{"formula": "gaseous Co(iPr-amd)2⁺", "case": "triplet, cation of: bis(N,N'-diisopropylacetamidinato)cobalt", "xc": "PBE0-D3(BJ)//ωB97X-D3(BJ)", "electronic energy difference E(quintet) − E(triplet) [eV]": 0.15}